compound & space group & system & functional & remark & result \\
\hline
PdZrGe & Pnma, No. 62 & - & DFT (PBEsol) & - & E$_{form}$ -1.0 eV atom⁻¹ \\
Ni$_4$YSb$_2$ & P4$_2$/mnm, No. 136 & (100) face, 7.4 Å film & r2SCAN+rVV10 & - & work function φ 4.6 eV \\
H4Pb2CuO4Cl2 & P4mm & Se substituting for Cl (1-fold site), 1 in 4 & WC & doubtful: it includes the strain energy of another functional's geometry & energy of substitution 2.4 eV \\
YS2 & C2/m & La substituting for Y, 1 in 8 & r2SCAN+D3(BJ)-ATM & - & theoretical largest gap near E$_F$ 2.179 eV; theoretical energy gap between occupied and unoccupied states 2.179 eV \\
CoFe$_5$Mn$_2$Hf$_4$ & C2/m, No. 12 & - & DFT (PBEsol) & - & net spin moment 0.8 Bohr magnetons per atom \\
Y3Bi2S & P-3m1 & - & DFT (PBEsol) & - & compression modulus 70 GPa \\
ZrGa2Al & I-4m2 & (100) surface, 5.8 Å film & HSE06 hybrid DFT & doubtful: it includes the strain energy of another functional's geometry & surface energy 1.7 J/m2 \\
Ni$_2$Mo$_3$N & P4$_1$32, No. 213 & C atom occupying a N lattice site (C$_\text{N}$), 1 in 4 & DFT-LDA & doubtful: the average over energy may be far from the value at the Fermi level itself, and can even change the other way & DOS near E$_F$ (about ±0.4 eV) 0.697 states/eV per atom \\
Pd4Au3 & Immm & - & PET-MAD-S 1.6 (machine-learned potential) & - & volume 16 Å³ per atom \\
V$_2$Ta$_3$C$_5$ & C2/m, No. 12 & (100) face, 17.7 Å film & r2SCAN meta-GGA & - & DOS near E$_F$ (about ±0.2 eV) 0.321 states/eV per atom \\
Bi$_3$Mg$_3$Ca & R$\bar{3}$, No. 148 & neutral O interstitial (O$_\text{i}$), 28-atom cell & DFT (PBEsol) & - & maximum displacement of a host atom from its unrelaxed position 2.494 Å \\
GaAu$_2$Mn & Pmmm, No. 47 & neutral Au-site vacancy (V$_\text{Au}$) (site 2 of 2), 32-atom cell & DFT (PBEsol) & - & DOS near E$_F$ (about ±0.4 eV) 0.479 states/eV per atom; M$_{tot}$ per cell 0.032 μB; largest atomic spin magnetic moment 3.817 μB \\
GaIn$_3$P$_4$ & R3m, No. 160 & Zn atom occupying an In lattice site (Zn$_\text{In}$) (site 2 of 6), 1 in 18 & r2SCAN meta-GGA & - & lattice parameter a 4.079 Å; unit cell dimension c 80.26 Å; mean dopant-site bond length (CN = 4) 2.377 Å; volumetric strain based on volume per atom -1.167 % \\
AgPt$_4$La & F$\bar{4}$3m, No. 216 & In atom occupying an Ag lattice site (In$_\text{Ag}$), 1 in 8 & r2SCAN meta-GGA & - & lattice parameter a 7.644 Å; mean dopant-site bond length (CN = 16) 3.216 Å; volumetric strain based on volume per atom 0.288 % \\
Sn4P5N3 & R3 & - & WC & - & DOS near E$_F$ (about ±0.4 eV) 0.251 states/eV per atom \\
AlV$_4$C$_2$ & Cmcm, No. 63 & Se atom occupying a C lattice site (Se$_\text{C}$), 1 in 12 & HSE06 hybrid DFT & - & energy of substitution 2.8 eV \\